Computed values

Calculations on Na6SnWO8 in P2 with GGA-PBEsol yield a lattice parameter along the a axis of 5.451 angstrom, a unit-cell edge length b of 6.601 angstrom, a c-axis lattice parameter of 5.783 angstrom, a D_calc of 4.814 g/cm³, a mean nearest-neighbor separation of 2.087 angstrom and a lattice parameter β (conventional cell) of 109.5 deg.
Calculations on an atomically thin sheet of SnGeS4 (uniaxially strained in-plane by +2%, normal to a shortest lattice vector, remaining dimensions unchanged) with GGA-PBE yield an E(ε) − E(0) of 3.200 meV/atom and a uniaxial stress (tension positive) of 1.468 N/m.
Calculations on Ga8SeS7 in P3m1 (under 0.5 GPa pressure) with PBE0@PBE yield a calculated minimum direct energy gap of 2.960 eV.
Calculations on ZrSnHf2Si2O12 in C2 (-1% uniaxial deformation along [010]) with PET-OMAD-S (machine-learned potential) yield an E(ε) − E(0) of 0.260 meV/atom and a uniaxial normal stress (compression negative) of -0.391 GPa.